r²SCAN predicts that NaAg3TiS4 [P-43m] has an energy of formation of -0.85 eV/atom.